Simulation summary

Crystal  Symmetry  System  Functional  Remark  ΔEf [eV per atom]  experiment
intermetallic Fe2Pt3Co3  #99  -  r²SCAN  doubtful: it includes the strain energy of another functional's geometry  -0.17  -
zinc-blende Si0.5Ge0.5  -  -  PBE  -  0.04  -
intermetallic PdPt3  #47  -  PET-OMat-S (machine-learned potential)  -  -0.03  -
FeBi6Ti4O18  Fmm2  -  PBE+U  -  -2.39  -
TaNbSi2C4  #156  ordered P3m1 structure with 10% unlike-atom pairs  LDA  doubtful: it includes the strain energy of another functional's geometry  0.04  -
samarium nickel silicide (SmNi2Si3)  #191  -  PET-OMat-S (machine-learned potential)  -  -0.61  -
Ge3N4  I-43d  -  SevenNet-l3i5+D3(BJ) (machine-learned potential)  -  -0.16  Ge3N4 (phase not stated): formation enthalpy = -65.27 kJ/mol, or -0.09664 eV/atom (298 K)
tin zirconium vanadium carbide (Sn3ZrV2C5)  #194  -  PBE  -  0.45  -